Simulation summary

We ran hybrid DFT (HSE06) on the W interstitial (W_i) in ferroelectric orthorhombic hafnia (in the lowest form on its migration path) (remark: not checked against measurements) and found that its relaxation volume (charge +2, Fermi level at the valence band top) is 16.2 Å³ and its relaxation volume (charge +2, Fermi level at the conduction band bottom) is 19.0 Å³. When Zn at a substitutional site (Zn_Ge) in diamond-cubic germanium (in its lowest form at each charge) is calculated with DFT (r2SCAN), the relaxation volume (charge -2, Fermi level at the valence band top) is 1.5 Å³, the relaxation volume (charge -2, Fermi level at the conduction band bottom) is -13.4 Å³, the slope of the formation energy with tensile biaxial strain in the (001) plane (charge -2, Fermi level at the valence band top) is -9 meV/% and the slope of the formation energy with tensile strain under uniaxial stress along [110] (charge -2, Fermi level at the valence band top) is -4 meV/%. When C on O's site next to C on O's site in monoclinic ZrO2 in P21/c (in its lowest form at each charge) is calculated with DD-r2SCAN (remark: not checked against measurements), the relaxation volume (charge +2, Fermi level at the valence band top) is 2.4 Å³, the relaxation volume (charge +2, Fermi level at the conduction band bottom) is 3.0 Å³, the slope of the formation energy with tensile biaxial strain in the (001) plane (charge +2, Fermi level at the valence band top) is -70 meV/% and the slope of the formation energy with tensile strain under uniaxial stress along [100] (charge +2, Fermi level at the valence band top) is 2 meV/%. We ran DFT (r2SCAN) on a Mo atom occupying a Cu lattice site (Mo_Cu) in theta-copper dialuminide in I4/mcm (remark: not checked against measurements) and found that its relaxation volume is 9.6 Å³, its slope of the formation energy with tensile biaxial strain in the (001) plane is -99 meV/% and its slope of the formation energy with tensile strain under uniaxial stress along [100] is -31 meV/%. When a Ru atom occupying a Si lattice site (Ru_Si) in nickel monosilicide in Pnma is calculated with DFT (r2SCAN), the relaxation volume (192-site supercell) is 1.6 Å³, the distance from the defect atom to the nearest Ni atom is 2.42 Å, the displacement of the Ru defect atom from the center of its site is 0.47 Å and the Bader charge of the Ru defect atom is -0.28 e. When a W atom occupying a Ga lattice site (W_Ga) in IGZO in P2/m (with its cations ordered, in its lowest form at each charge) is calculated with DFT (r2SCAN) (remark: not checked against measurements), the relaxation volume (charge +1, Fermi level at the valence band top) is 9.3 Å³ and the relaxation volume (charge +1, Fermi level at the conduction band bottom) is 12.4 Å³. We ran hybrid DFT (HSE06) on a Mg–F defect pair (Mg_Ga–F_O) in β-gallium(III) oxide in C2/m (in its lowest form at each charge) (remark: not checked against measurements) and found that its relaxation volume (charge 0) is 3.6 Å³, its slope of the formation energy with tensile biaxial strain in the (001) plane (charge 0) is -61 meV/% and its slope of the formation energy with tensile strain under uniaxial stress along [100] (charge 0) is -11 meV/%. We ran DFT (r2SCAN) on Ti on In's site next to interstitial O in bixbyite In2O3 in Ia-3 (in its lowest form at each charge) (remark: not checked against measurements) and found that its relaxation volume (charge +1, Fermi level at the valence band top) is -0.3 Å³, its relaxation volume (charge +1, Fermi level at the conduction band bottom) is 5.1 Å³, its slope of the formation energy with tensile biaxial strain in the (001) plane (charge +1, Fermi level at the valence band top, minimum over orientations) is -20 meV/%, its slope of the formation energy with tensile biaxial strain in the (001) plane (charge +1, Fermi level at the valence band top, maximum over orientations) is 33 meV/%, its slope of the formation energy with tensile strain under uniaxial stress along [110] (charge +1, Fermi level at the valence band top, minimum over orientations) is -23 meV/% and its slope of the formation energy with tensile strain under uniaxial stress along [110] (charge +1, Fermi level at the valence band top, maximum over orientations) is 20 meV/%. When a N–F defect pair (N_O–F_O) in θ-aluminum oxide (in its lowest form at each charge) is calculated with DFT (r2SCAN) (remark: not checked against measurements), the relaxation volume (charge -2, Fermi level at the valence band top) is 9.8 Å³, the relaxation volume (charge -2, Fermi level at the conduction band bottom) is -4.5 Å³, the slope of the formation energy with tensile biaxial strain in the (001) plane (charge -2, Fermi level at the valence band top) is -214 meV/% and the slope of the formation energy with tensile strain under uniaxial stress along [100] (charge -2, Fermi level at the valence band top) is -67 meV/%. When the Pd interstitial (Pd_i) in HZO in Pc (an ordered alloy, in the lowest form on its migration path) is calculated with hybrid DFT (HSE06) (remark: a rival form or path lies close; not checked against measurements), the relaxation volume (charge 0) is 15.3 Å³. When an O–B defect pair (O_N–B_Ga) in alpha-gallium(III) nitride (in its lowest form at each charge) is calculated with DFT (r2SCAN) (remark: not checked against measurements), the relaxation volume (charge +1, Fermi level at the valence band top) is -8.2 Å³, the relaxation volume (charge +1, Fermi level at the conduction band bottom) is -2.5 Å³, the slope of the formation energy with tensile biaxial strain in the (001) plane (charge +1, Fermi level at the valence band top) is 72 meV/%, the slope of the formation energy with tensile strain under uniaxial stress along [100] (charge +1, Fermi level at the valence band top, minimum over orientations) is -12 meV/% and the slope of the formation energy with tensile strain under uniaxial stress along [100] (charge +1, Fermi level at the valence band top, maximum over orientations) is 98 meV/%. When an Al vacancy (V_Al) in AlRe2 in I4/mmm is calculated with DFT (r2SCAN), the relaxation volume (96-site supercell) is -2.7 Å³. We ran DFT (r2SCAN) on a Zr atom occupying a Ta lattice site (Zr_Ta) in theta-tantalum mononitride in P-6m2 (remark: a doubtful electronic state; not checked against measurements) and found that its relaxation volume is 3.2 Å³, its slope of the formation energy with tensile biaxial strain in the (001) plane is -131 meV/% and its slope of the formation energy with tensile strain under uniaxial stress along [100] is -46 meV/%. When a Hf atom occupying a Si lattice site (Hf_Si) in 4H-silicon carbide (in its lowest form at each charge) is calculated with DD-r2SCAN (remark: not checked against measurements), the relaxation volume (charge 0) is 10.1 Å³, the slope of the formation energy with tensile biaxial strain in the (001) plane (charge 0) is -317 meV/% and the slope of the formation energy with tensile strain under uniaxial stress along [100] (charge 0) is -126 meV/%. We ran DD-r2SCAN on Br on O's site in α-quartz SiO2 in P3221 (in its lowest form at each charge) (remark: not checked against measurements) and found that its relaxation volume (charge +1, Fermi level at the valence band top) is 22.1 Å³, its relaxation volume (charge +1, Fermi level at the conduction band bottom) is 42.8 Å³, its slope of the formation energy with tensile biaxial strain in the (001) plane (charge +1, Fermi level at the valence band top) is -87 meV/%, its slope of the formation energy with tensile strain under uniaxial stress along [100] (charge +1, Fermi level at the valence band top, minimum over orientations) is -70 meV/% and its slope of the formation energy with tensile strain under uniaxial stress along [100] (charge +1, Fermi level at the valence band top, maximum over orientations) is -20 meV/%. When an Al antisite on the Cu site (Al_Cu) in AlCu in C2/m (site of multiplicity 2 and symmetry 2/m, cell with β = 125°) is calculated with DFT (r2SCAN), the relaxation volume (100-site supercell) is 6.7 Å³. We ran DD-r2SCAN on a Sb–B defect pair (Sb_Si–B_Si) in zinc-blende SiGe (an ordered alloy, in its lowest form at each charge) (remark: not checked against measurements) and found that its relaxation volume (charge 0) is -4.3 Å³, its slope of the formation energy with tensile biaxial strain in the (001) plane (charge 0, minimum over orientations) is 26 meV/%, its slope of the formation energy with tensile biaxial strain in the (001) plane (charge 0, maximum over orientations) is 32 meV/%, its slope of the formation energy with tensile strain under uniaxial stress along [110] (charge 0, minimum over orientations) is 9 meV/% and its slope of the formation energy with tensile strain under uniaxial stress along [110] (charge 0, maximum over orientations) is 16 meV/%. When the H interstitial (H_i) in hafnium orthosilicate in I41/amd (in the lowest form on its migration path) is calculated with hybrid DFT (HSE06) (remark: not checked against measurements), the relaxation volume (charge +1, Fermi level at the valence band top) is 1.9 Å³ and the relaxation volume (charge +1, Fermi level at the conduction band bottom) is 5.8 Å³. We ran DFT (r2SCAN) on a Si–N defect pair (Si_C–N_C) in carbon in Fd-3m (in its lowest form at each charge) and found that its relaxation volume (charge +1, Fermi level at the valence band top) is 8.5 Å³, its relaxation volume (charge +1, Fermi level at the conduction band bottom) is 9.4 Å³, its slope of the formation energy with tensile biaxial strain in the (001) plane (charge +1, Fermi level at the valence band top) is -429 meV/%, its slope of the formation energy with tensile strain under uniaxial stress along [110] (charge +1, Fermi level at the valence band top, minimum over orientations) is -223 meV/% and its slope of the formation energy with tensile strain under uniaxial stress along [110] (charge +1, Fermi level at the valence band top, maximum over orientations) is -200 meV/%. We ran DFT (PBEsol) on a Mo antisite on the Si site (Mo_Si) in C11b molybdenum disilicide (remark: not checked against measurements) and found that its relaxation volume is 6.4 Å³, its change in the total moment from the defect is 0.0 μB, its slope of the formation energy with tensile biaxial strain in the (001) plane is -113 meV/% and its slope of the formation energy with tensile strain under uniaxial stress along [100] is -42 meV/%. When Mo at a substitutional site (Mo_Ru) in ruthenium metal in P63/mmc is calculated with DFT (r2SCAN), the relaxation volume (216-site supercell) is 2.0 Å³, the distance from the defect atom to the nearest Ru atom is 2.65 Å and the Bader charge of the Mo defect atom is 0.85 e. When the V_Sc–N complex in scandium trialuminide in Pm-3m (N next to 4 Al and 1 Sc) is calculated with DFT (r2SCAN) (remark: rough, from a coarse k-mesh), the relaxation volume is -3.9 Å³. We ran DFT (r2SCAN) on Ni on La's site in hexagonal La2O3 in P-3m1 (in its lowest form at each charge) (remark: not checked against measurements) and found that its relaxation volume (charge -1, Fermi level at the valence band top) is -3.3 Å³ and its relaxation volume (charge -1, Fermi level at the conduction band bottom) is -3.6 Å³. We ran DFT (r2SCAN) on the O interstitial (O_i) in AlTi2C in P63/mmc (most stable site, O next to 3 Al and 2 Ti) (remark: rough, from a coarse k-mesh) and found that its relaxation volume is -0.8 Å³. We ran DFT (r2SCAN) on Ir at a substitutional site (Ir_Mo) in molybdenum in Im-3m and found that its relaxation volume (216-site supercell) is -1.4 Å³, its distance from the defect atom to the nearest Mo atom is 2.76 Å and its Bader charge of the Ir defect atom is -1.38 e. We ran DD-r2SCAN on a Zr atom occupying a Si lattice site (Zr_Si) in beta-silicon nitride (in its lowest form at each charge) (remark: not checked against measurements) and found that its relaxation volume (charge 0) is 12.6 Å³, its slope of the formation energy with tensile biaxial strain in the (001) plane (charge 0) is -271 meV/%, its slope of the formation energy with tensile strain under uniaxial stress along [100] (charge 0, minimum over orientations) is -133 meV/% and its slope of the formation energy with tensile strain under uniaxial stress along [100] (charge 0, maximum over orientations) is -49 meV/%. We ran DD-r2SCAN on a P atom occupying a Si lattice site (P_Si) in zircon (ZrSiO4) (in its lowest form at each charge) (remark: not checked against measurements) and found that its relaxation volume (charge -1, Fermi level at the valence band top) is 5.0 Å³, its relaxation volume (charge -1, Fermi level at the conduction band bottom) is 0.7 Å³, its slope of the formation energy with tensile biaxial strain in the (001) plane (charge -1, Fermi level at the valence band top) is -18 meV/%, its slope of the formation energy with tensile strain under uniaxial stress along [100] (charge -1, Fermi level at the valence band top, minimum over orientations) is -13 meV/% and its slope of the formation energy with tensile strain under uniaxial stress along [100] (charge -1, Fermi level at the valence band top, maximum over orientations) is -4 meV/%. We ran DFT (r2SCAN) on an Al antisite on the As site (Al_As) in zinc-blende aluminum arsenide in F-43m (in its lowest form at each charge) (remark: not checked against measurements) and found that its relaxation volume (charge +1, Fermi level at the valence band top) is 10.8 Å³, its relaxation volume (charge +1, Fermi level at the conduction band bottom) is 7.6 Å³, its slope of the formation energy with tensile biaxial strain in the (001) plane (charge +1, Fermi level at the valence band top) is -54 meV/% and its slope of the formation energy with tensile strain under uniaxial stress along [110] (charge +1, Fermi level at the valence band top) is -26 meV/%. When a vacancy–vacancy defect pair (V_O–V_O) in α-quartz germania in P3121 (in its lowest form at each charge) is calculated with DD-r2SCAN (remark: not checked against measurements), the relaxation volume (charge -1, Fermi level at the valence band top) is -8.5 Å³ and the relaxation volume (charge -1, Fermi level at the conduction band bottom) is -16.1 Å³. We ran DFT (r2SCAN) on F on Si's site in VSi2 in P6222 (remark: another form has nearly the same energy) and found that its relaxation volume (243-site supercell) is 2.4 Å³, its distance from the defect atom to the nearest V atom is 2.08 Å, its displacement of the F defect atom from the center of its site is 0.55 Å and its Bader charge of the F defect atom is -0.79 e. When Ge on Si's site next to N on Si's site in diamond cubic Si in Fd-3m (in its lowest form at each charge) is calculated with DD-r2SCAN, the relaxation volume (charge 0) is -17.2 Å³, the slope of the formation energy with tensile biaxial strain in the (001) plane (charge 0) is 134 meV/%, the slope of the formation energy with tensile strain under uniaxial stress along [110] (charge 0, minimum over orientations) is 5 meV/% and the slope of the formation energy with tensile strain under uniaxial stress along [110] (charge 0, maximum over orientations) is 121 meV/%. When a native O interstitial (O_i) in rock-salt magnesia (in its lowest form at each charge) is calculated with hybrid DFT (HSE06) (remark: not checked against measurements), the relaxation volume (charge 0) is 13.7 Å³, the slope of the formation energy with tensile biaxial strain in the (001) plane (charge 0) is -195 meV/%, the slope of the formation energy with tensile strain under uniaxial stress along [110] (charge 0, minimum over orientations) is -130 meV/% and the slope of the formation energy with tensile strain under uniaxial stress along [110] (charge 0, maximum over orientations) is -56 meV/%.